Formula, Space group, System, Functional, Remark, Result
germanium, "Fd-3m, #227", "interstitial Co at the (111) extrinsic stacking fault, charge state +1", PBEsol on r²SCAN geometries, not checked against measurements, segregation energy at the most favorable site in or next to the fault (negative if bound) -0.040 eV
silicon carbide, "P63mc, #186", "interstitial helium atom at a (0001) fault with stacking sequence (4,1), polytype 4H, Zhdanov numbers along the outward normal of the Si face, net charge 0", r²SCAN (VASP), not checked against measurements, "ΔE_seg, lowest-energy site close to the fault middle, negative when the guest binds -0.009 eV"
C, Fd-3m, "V on C's site at the intrinsic stacking fault on (111), charge +1", HSE06 on r²SCAN geometries (VASP), not checked against measurements; a lower structure may be missing, segregation energy at the site closest to the fault plane (negative = bound) -0.465 eV
HfN, Fm-3m, Mg on Hf's site at the coherent twin boundary through the cations on (111), PBEsol on r²SCAN geometries, not checked against measurements, segregation energy at the site closest to the fault plane (negative = bound) 0.921 eV; segregation energy at the lowest-energy site near the fault (negative = bound) -0.028 eV
rhenium, "P63/mmc, #194", Mn substituting for Re at the I2 intrinsic stacking fault on (0001), DFT-r2SCAN, not checked against measurements, segregation energy at the site closest to the fault plane (negative = bound) -0.124 eV
Ge in place of one Si atom 2.6 Å below the Si/Ti-terminated Ti5Si3(0001) surface, -, -, BEEF-vdW on rescaled rev-vdW-DF2 geometries, "the same calculation in rev-vdW-DF2 missed its lab check on pure metals; reference state: run without spin, though it may be magnetic", "seg. energy (ref. like site at depth 5.1 Å, negative favors this site) 0.01 eV"
tantalum, "Im-3m, #229", palladium on the tantalum sublattice at the γus configuration for (110) slip by 1/2[1-11], RPBE on r²SCAN geometries, not checked against measurements, segregation energy at the site closest to the fault plane (negative = bound) 0.084 eV; segregation energy at the lowest-energy site near the fault (negative = bound) 0.031 eV
Zr substituted for one N atom 0.8 Å below the N-terminated ε-TaN(10-11) surface, -, Zr displaced from the lattice site after relaxation, rev-vdW-DF2, "this method missed its lab check on pure metals; reference state: metastable, as a structure with a displaced host atom lies over 1 eV lower", "seg. energy (ref. like site at depth 4.8 Å, negative favors this site) -8.65 eV"
"one Co atom in Cu(111) (substitutional site, top surface layer)", -, -, r²SCAN+rVV10 on rescaled rev-vdW-DF2 geometries, "the same calculation in rev-vdW-DF2 missed its lab check on pure metals; reference state: its moment differs between functionals, so its structure may too", "seg. energy (ref. like site at depth 4.1 Å, negative favors this site) 0.34 eV"
"Nb-substituted NiAl(100) (Al-terminated, one Al → Nb, site depth 2.9 Å)", -, -, r²SCAN+rVV10 on rescaled rev-vdW-DF2 geometries, the same calculation in rev-vdW-DF2 missed its lab check on pure metals, "seg. energy (ref. like site at depth 5.7 Å, negative favors this site) -0.21 eV"
ScSi(010) slab with one Zr atom substituted at the Si site 2.1 Å below its Sc-terminated surface, -, "in the c < a < b setting, Zr leaves the lattice site during relaxation", rev-vdW-DF2, "this method missed its lab check on pure metals; a host atom moved far off its site; reference state: run without spin, though it may be magnetic", "seg. energy (ref. like site at depth 5.4 Å, negative favors this site) -0.65 eV"
Au, Fm-3m, Al on Au's site at the coherent twin boundary on (111), RPBE on rescaled r²SCAN geometries (VASP), not checked against measurements, segregation energy at the site closest to the fault plane (negative = bound) -0.017 eV
Pt, Fm-3m, Ir on Pt's site at the top of the slip by 1/6[11-2] on (111), DFT-r2SCAN, not checked against measurements, segregation energy at the site closest to the fault plane (negative = bound) 0.042 eV; segregation energy at the lowest-energy site near the fault (negative = bound) -0.021 eV; Δγ per 1% of sites (dilute random solution estimate) 0.5 mJ/m²
ruthenium, "P63/mmc, #194", tellurium on a ruthenium site at a coherent twin boundary (CTB) on (10-11), RPBE on r²SCAN geometries, not checked against measurements, segregation energy at the smaller site in the fault plane (negative = bound) -0.445 eV
silicon, "Fd-3m, #227", "vanadium on a silicon site at a coherent twin boundary (CTB) on (111), charge state +1", HSE06 on r²SCAN geometries, "not checked against measurements; the cell has little or no gap; the charge may not stay on the guest; the cell has no gap, so the charge may not stay on the guest", segregation energy at the site closest to the fault plane (negative = bound) 0.012 eV; segregation energy at the lowest-energy site near the fault (negative = bound) -0.019 eV
Rh occupying a single Si vacancy 3.1 Å below the δ-Ni2Si(100) surface with Ni termination, -, cell edges b₀ < a₀ < c₀, rev-vdW-DF2, "this method missed its lab check on pure metals; a whole plane shifted sideways, so it may depend on the slab's size", "seg. energy (ref. like site at depth 3.5 Å, negative favors this site) -0.02 eV"